DFT-r2SCAN run on Al3InN4 (P-43m, no. 215) finished: formation energy from the elements = -1.18 eV/atom
DFT-HSE06 run on CuLaOSe (P4/nmm, no. 129) finished: calculated smallest direct band-gap energy E_g,dir = 2.70 eV, crystallographic density D_x = 6.77 g/cm3; vs measured: band gap = 2.8 eV (direct)
r2SCAN+rVV10 run on Al2Zn2MgTe6 (C2, no. 5) finished: bulk modulus B = 37 GPa
r2SCAN+rVV10 run on AlPoI (P21/c), (100) surface finished: E_vac − E_VBM = 6.02 eV
DFT-r2SCAN run on Mo3GaTe3 (P63/m, no. 176) finished: percentage of total facet area from the dominant form in the equilibrium morphology = 96 %, Wulff shape flatness = 1
r2SCAN+rVV10 run on NaZnSnPS (R3m) finished: bulk modulus B = 46 GPa
DFT-r2SCAN run on NiMgSi (P63mc, no. 186) finished: calculated energy gap = 0.00 eV
DFT-r2SCAN run on InAl4 (P-3) finished: crystallographic density D_x = 4.07 g/cm3, decomposition energy ΔE_d (compound minus competing phases) = 42 meV atom⁻¹, cohesive energy of the solid = 3.31 eV/atom, total density of states (TDOS) at E_F = 0.40 per eV per atom
DFT-r2SCAN run on SnLi2O3 (Immm, no. 71) finished: crystallographic density D_x = 5.20 g/cm3, cohesive energy of the solid = 4.54 eV/atom; vs measured: SnLi2O3 (β, C2/c): density = 4.98 g/cm³ (single crystal, X-ray density, X-ray diffraction)
DFT-r2SCAN run on TiCoN2 (I-42d, no. 122) finished: cell volume per atom = 11.4 Å^3/atom
DFT-r2SCAN run on β-Ca2SiO4 finished: formation energy from the elements = -3.32 eV/atom; vs measured: formation enthalpy = -551.5 kcal/mol (β, 298 K)
r2SCAN+rVV10 run on AlSbI4Br2 (P-1, no. 2) finished: formation energy from the elements = -0.70 eV/atom